Simulation summary

ordered CsCuCdSe1.5S0.5 [Cm, #8] was studied in r2SCAN meta-GGA, where its electron band mass equals 0.31 m0.
Within SevenNet-l3i5 (machine-learned potential), ordered ZrPdCuGa0.5Al0.25In0.25 [I-42m, #121] is found to have a B0 of 125 GPa.
Within HSE06 hybrid DFT, TiCu2Al3 [Pm, #6] is found to have an average DOS within approximately ±0.4 eV of the Fermi level of 0.303 states/eV per atom.
Within DFT (PBEsol), Sn substituting for S (site 7 of 7) in Ag4CdGe2S7 [Cc] (1 in 14) is found to have a substitution energy of 1.70 eV.
A (010)-oriented surface of Rb2SrSn2Se4 [C2/m, #12] (6.3 Å thick layer) was studied in DFT (PBEsol), where its E_surf equals 0.39 J/m2.
Within HSE06 hybrid DFT, In3Ga2PAs4 [Imm2] is found to have a calculated energy band gap of 0.75 eV.
A (0001)-oriented surface of Cu3Ge [P63/mmc, #194] (12.5 Å thick layer) was studied in HSE06 hybrid DFT (remark: doubtful: it includes the strain energy of another functional's geometry), where its E_surf equals 0.94 J/m2.
Within PET-OMAD-S+D3(BJ) (machine-learned potential), HfSnS4 [Pmc21] (remark: without LO-TO splitting) is found to have an ω_max(Γ) of 349 1/cm.
Ga2AlB5N8 [R3m, #160] was studied in PET-MAD-S 1.6 (machine-learned potential), where its B0 equals 282 GPa.
A neutral Ga vacancy in LaPdGa2Al4 [P4/mmm] (32-atom cell, from the pure elements) was studied in DFT (PBEsol) (remark: doubtful), where its E_form equals 1.71 eV.
Within PET-OMat-S (machine-learned potential), a Ga substitutional on Al (Ga_Al) (3-fold site) in Ba3Al5 [P63/mmc, #194] (substituted fraction x = 1/20) is found to have a substitution energy of -0.39 eV.
Hg substituting for Ga in Y5Ir2Ga [Fmmm] (1 in 4) was studied in HSE06 hybrid DFT, where its average DOS within approximately ±0.4 eV of the Fermi level equals 0.747 states/eV per atom.
Within BEEF-vdW, a (100)-oriented surface of InAl2P2As [I-4m2, #119] (4.0 Å thick layer) is found to have an electron affinity of 3.66 eV.
Within DFT-LDA, a neutral Al-on-In antisite defect (Al_In) (5-fold site) in ordered In1.5Al0.5O3 [P-6m2, #187] (30-atom supercell, referenced to the pure elements) (remark: doubtful: it includes the strain energy of another functional's geometry) is found to have an E_form of -4.39 eV.
A 2D slab of AcFBrI was studied in DFT (PBEsol) (remark: doubtful), where its valence band maximum below the vacuum level equals 6.65 eV.
A sheet of MnCoSe2 [P-4m2] (4 layers) was studied in rVV10 (remark: doubtful), where its average DOS within approximately ±0.2 eV of the Fermi level equals 0.941 states/eV per atom, its spin polarization around the Fermi energy equals -7.50 % and its highest spin moment of any atom equals 2.548 μ_B.
Zn3CdHg2S6 [P1] was studied in DFT (PBEsol) (remark: doubtful), where its average high-frequency dielectric constant equals 7.251 and its orientationally averaged refractive index in the long-wavelength limit equals 2.693.
Within DFT-LDA, a sheet of VSnS2Se2 [P2/m] (1 layer) is found to have an average DOS within approximately ±0.2 eV of the Fermi level of 0.509 states/eV per atom, a spin polarization around the Fermi energy of 2.64 % and a highest spin moment of any atom of 0.155 μ_B.
A (100)-oriented surface of LaRh2P2 [I4/mmm, #139] (6.2 Å thick layer) was studied in HSE06 hybrid DFT (remark: doubtful: it includes the strain energy of another functional's geometry), where its E_surf equals 1.55 J/m2.
A (110)-oriented surface of Fe4ZnGa [C2/m, #12] (10.5 Å thick layer) was studied in HISS, where its calculated energy band gap equals 0.00 eV.
InGaAl2S6 [R3] was studied in DFT (PBEsol), where its electron band mass equals 0.15 m0.
Within HSE12s, the (010) surface of GaAl2As2Sb [Imm2] (12.4 Å film) is found to have a calculated minimum direct band gap of 1.778 eV.
Within r2SCAN meta-GGA, Ti4InC2P [P-6m2, #187] is found to have a unit cell dimension a of 3.158 Å and a cell length c of 12.81 Å.
Within r2SCAN meta-GGA, a neutral Al-on-Ni antisite defect (Al_Ni) (next to 3 Al, 4 Hf and 4 Ni) in Hf2Ni3CuAl2 [P3m1, #156] (supercell size: 32 atoms) is found to have an average nearest-neighbor outward relaxation at the defect site of 0.052 Å and a largest atomic shift in the host crystal of 0.224 Å.